[harmonic transition-state theory on r2SCAN+rVV10//rev-vdW-DF2] ring cleavage of cyclo[BBB]* to give BBB* on the (110) facet of Mo (remark: the same calculation in rev-vdW-DF2 missed its lab check on barriers): log10 k_fwd (s⁻¹) at 200 °C = 11.9, log10 k_fwd (s⁻¹) at 300 °C = 12.1, log10 k_fwd (s⁻¹) at 400 °C = 12.2, common logarithm of the rate constant of the back reaction in s⁻¹ at 300 °C = 3.6
[harmonic transition-state theory on optB88-vdW//rev-vdW-DF2] reaction Ru(EtCp)2* + O* → Ru(cyclo[C(CHCH3)CHCHCHCH])(EtCp)* + OH* on Ru(0001) precovered with 7.5 O per nm², A = 1.59 nm² (remark: the same calculation in rev-vdW-DF2 missed its lab check on clean surfaces' barriers; may be too fast, as any rise to the separated fragments isn't counted): 200 °C forward rate constant per site at unit coverages, log10(k/s⁻¹) = -2.7, 300 °C forward rate constant per site at unit coverages, log10(k/s⁻¹) = 0.1, 400 °C forward rate constant per site at unit coverages, log10(k/s⁻¹) = 2.1